compound & case & functional & remark & result \\
\hline
substitutional Ir on the Si site 3.1 Å below the Ni-terminated δ-Ni$_2$Si(100) surface & unit cell with b < a < c & rev-vdW-DF2 & a whole plane shifted sideways, so it may depend on the slab's size & perpendicular height of iridium measured from the outermost atoms of the clean surface -2.89 Å; shift of Ir from its lattice site 0.22 Å; minimum Ir–Ni interatomic distance 2.40 Å; minimum Ir–Si interatomic distance 2.43 Å; Bader charge on Ir -0.60 e; maximal displacement magnitude among host atoms 0.77 Å \\
Ir in place of one Si atom 2.6 Å below the Si-terminated MnP-type RhSi(011) surface & axes b < a < c & rev-vdW-DF2 & - & perpendicular height of iridium measured from the outermost atoms of the clean surface -2.33 Å; shift of Ir from its lattice site 0.32 Å; minimum Ir–Si interatomic distance 2.40 Å; minimum Ir–Rh interatomic distance 2.60 Å; Bader charge on Ir -0.66 e; maximal displacement magnitude among host atoms 0.54 Å \\